Calculated properties

PBEsol gives Ca3Al2O6 (I4/mmm) (remark: without LO-TO splitting) a highest optical phonon frequency at Γ of 760 cm⁻¹.